Computed values

r²SCAN on r²SCAN+rVV10 geometries gives a free-standing (01-12) film of 8 cation layers cut from α (corundum, R-3c) Ga2O3 (indexed on a 5.0 × 5.0 × 13.4 Å cell, with 3 H2O taken up on each face per 27 Å² cell) (remark: not checked against measurements) an energy relative to the bulk β (C2/m) phase and free H2O at 0 K of -100.6 meV per cation and an energy of the crystal that it was cut from relative to the bulk β (C2/m) phase of 28.6 meV per cation.